Compound	Space group	System	Functional	Remark	Highest optical phonon frequency at Γ [cm-1]
Ti$_{3}$Nb$_{3}$Au$_{2}$	R32, rhombohedral	-	PET-OMat-S (machine-learned potential)	without LO-TO splitting	295
VNiSi	P6$_{3}$/mmc, hexagonal	-	SevenNet-l3i5 (machine-learned potential)	without LO-TO splitting	397
HfSn$_{2}$S$_{6}$	C2/m, monoclinic	-	MACE-MPA-0+D3(BJ) (machine-learned potential)	without LO-TO splitting	336
Pd$_{5}$Al	Pmmn, orthorhombic	-	EAM (force field)	without LO-TO splitting	280
Pt$_{3}$Pd$_{7}$	Amm2, orthorhombic	-	EAM (force field)	without LO-TO splitting	208
V4C2InSn	P-6m2	-	HSE06 hybrid DFT	without LO-TO splitting	673
H$_{5}$NCl$_{2}$	Imm2, orthorhombic	-	PET-OMat-S+D3(BJ) (machine-learned potential)	without LO-TO splitting	3182
ScRu$_{2}$BP	Cmcm, orthorhombic	-	r2SCAN meta-GGA	without LO-TO splitting	906
Cs$_{2}$MnF$_{2}$I$_{4}$	I4/mmm, tetragonal	-	MACE-MPA-0 (machine-learned potential)	without LO-TO splitting	606
CaBi$_{2}$TiO$_{6}$	R3, rhombohedral	-	SevenNet-0 (machine-learned potential)	without LO-TO splitting	618
HgCdSTe	R3m, rhombohedral	biaxially strained by +1% in the (0001) plane	rev-vdW-DF2	without LO-TO splitting	245
VSnGe	P3$_{1}$12, trigonal	-	PET-OMat-S (machine-learned potential)	without LO-TO splitting	246
Zr$_{4}$W	I4/m, tetragonal	-	DFT (PBEsol)	without LO-TO splitting	191
Zr4Ti4Ag3Hg	I4mm	-	SevenNet-l3i5 (machine-learned potential)	without LO-TO splitting	220
Al$_{4}$Si$_{3}$GeO$_{14}$	R$\bar{3}$m, rhombohedral	-	MACE-MPA-0 (machine-learned potential)	without LO-TO splitting	1210
TaCo$_{2}$Al$_{5}$	I4/mmm, tetragonal	-	PET-OMat-S (machine-learned potential)	without LO-TO splitting	383
L12 PtCo$_{3}$	-	cell parameters taken from PtCu$_{3}$	PET-OMat-S (machine-learned potential)	without LO-TO splitting	185
Cd$_{4}$MnPd$_{5}$	P4/mmm, tetragonal	-	DFT (PBEsol)	not the ground state; without LO-TO splitting	233
C$_{20}$H$_{10}$N$_{4}$S$_{2}$	P$\bar{1}$, triclinic	at a pressure of 1 GPa	rVV10	without LO-TO splitting	3153
CoCu$_{6}$	C2/m, monoclinic	-	DFT (PBEsol)	without LO-TO splitting	272
Sc$_{2}$LiGa$_{2}$	P4/mbm, tetragonal	-	DFT (PBEsol)	without LO-TO splitting	406
TaWCo$_{6}$	Pmm2, orthorhombic	-	PET-OMat-S (machine-learned potential)	without LO-TO splitting	270
Co3Cu2Pd2Ni	P-4m2	-	EAM (force field)	without LO-TO splitting	273
Co$_{2}$NiGa	P4/mmm, tetragonal	-	HSEsol	without LO-TO splitting	283